First-principles data

formula & space group & theory & remark & result \\
\hline
BaAgBi & P63/mmc & DFT-PBEsol & without LO-TO splitting & highest-frequency Γ mode without LO–TO splitting 129 cm-1 \\
AsBiGa2 & #122 & DFT-r2SCAN & - & frequency of the highest optical mode at Γ in the computed cell 246.3 cm-1 \\
BiSbSe2Te & #11 & BEEF-vdW & - & ΔH_f -0.26 eV/atom \\
Ba2Br6KTl & #146 & DFT-PBEsol & - & min. optical phonon freq. at Γ (imag. as negative) 32.58 cm-1; mean high-frequency relative permittivity 3.103; polarization-averaged long-wavelength refractive index 1.761; birefringence (n_e − n_o) -0.024 \\